| Formula | System | Method | Remark | Result |
|---|---|---|---|---|
| H_O in a-InTiO (In:Ti = 5:1) | charge -1, with H bonded to In at 1.95 Å, In at 2.39 Å, and 2.69 Å from the nearest O | DFT (r2SCAN) | a learned potential made the glass; this method's wavenumbers just missed their lab check | ω_max of H (harmonic) 1114 cm⁻¹; Bader atomic charge of H -0.51 e |
| reaction Ir(MeCp)(cod)* → Ir(cyclo[CCH2CH2CHCHCH2CH2CH])(MeCp)* + H* on Ir(111) precovered with 5.6 CO per nm² | 1.61 nm² cell, cod: 1,5-cyclooctadiene | harmonic transition-state theory on r²SCAN+rVV10//rev-vdW-DF2 | the same calculation in rev-vdW-DF2 missed its lab check on clean surfaces' barriers; any barrier to entering the layer is left out; may be too fast, as any rise to the separated fragments isn't counted | common logarithm of the reaction probability per surface collision from the gas phase at 300 °C, layer blocking not included 0.0 |
| bare wurtzite ZnO(10-10) | ordered monolayer of the sulfonic acid C10H5F17O3S (R-SO3H → RSO3* + H*, R = 1H,1H,2H,2H-perfluorodecyl, H* on a surface anion) | r²SCAN+rVV10 on rev-vdW-DF2 geometries | this kind of calculation missed its lab check | packing density with the lowest energy per molecule among 1.99, 2.39 and 2.98 2.98 molecules/nm² |
| baddeleyite-type hafnium oxide | W-for-Hf substitution next to a Ca-for-Hf substitution (WHf–CaHf), charge -1, spin 1/2, about C1 symmetry, nucleus: Hf with 7 O at 2.04 to 2.23 Å, 3.41 Å from the atom with the most spin | PBEsol on HSE06 geometries | - | ∫(ρ↑ − ρ↓) dV over the atom's Voronoi cell 0.009 electrons |